| formula | space group | functional | remark | harmonic mean of the directional hole effective masses [m0] |
|---|---|---|---|---|
| monoclinic ordered Sr2CaSn0.5Ge0.5Te4 | C2/m, No. 12 | DFT-PBEsol | doubtful | 1.387 |